BN (F-43m), Mg on B's site next to a vacancy of N, charge +1, spin 1/2, about C3v symmetry, nucleus: B with 4 N at 1.55 to 1.57 Å, 2.58 Å from the atom with the most spin, mean of 3 alike
functional: HSE06 hybrid DFT
remark: the sign means little, as η is near 1
¹¹B quadrupolar coupling constant CQ: -0.34 MHz
electric field gradient asymmetry parameter: 0.95